Simulation summary

Formula & Space group & Theory & Result \\
\hline
triclinic BaLa$_{2}$ThB$_{4}$O$_{12}$ & P$\bar{1}$ & r2SCAN meta-GGA & mass per unit volume 5.52 g cm⁻³; formation energy with respect to competing phases 36 meV atom⁻¹; E$_{coh}$ 7.02 eV atom⁻¹ \\
tetragonal Ti$_{4}$Li$_{3}$O$_{8}$ & P$\bar{4}$m2 & r2SCAN meta-GGA & mass per unit volume 4.10 g cm⁻³; formation energy with respect to competing phases 18 meV atom⁻¹; E$_{coh}$ 6.04 eV atom⁻¹; electronic density of states at the Fermi level N(E$_{F}$) 0.20 per eV per atom \\
tetragonal Ni$_{3}$MgO$_{4}$ & P4/mmm & r2SCAN+U & mass per unit volume 5.98 g cm⁻³; formation energy with respect to competing phases 6 meV atom⁻¹ \\
tetragonal YTe$_{2}$ & P4/nmm & r2SCAN meta-GGA & mass per unit volume 6.49 g cm⁻³; formation energy with respect to competing phases 71 meV atom⁻¹; E$_{coh}$ 4.23 eV atom⁻¹; electronic density of states at the Fermi level N(E$_{F}$) 0.16 per eV per atom \\